DFT results

| Formula | Symmetry | System | Functional | Remark | Result |
|---|---|---|---|---|---|
| NbSi2 | P6222 | Au migration by the vacancy mechanism, on Nb's site, paired with a vacancy of Nb | PBEsol on r²SCAN geometries | not checked against measurements | solute–vacancy binding enthalpy at 0 K (positive when the pair is bound) 0.28 eV |
| AlN | - | B at the Al position adjacent to Ga at the Al position (BAl–GaAl), charge +1, spin 1/2, about C1 symmetry, nucleus: Al with 4 N at 1.86 to 1.88 Å, 1.88 Å from the atom with the most spin, the higher in isotropic coupling's size of 2 such | r²SCAN on HSE06 geometries | the sign means little, as η is near 1 | ²⁷Al quadrupolar coupling constant -3.29 MHz |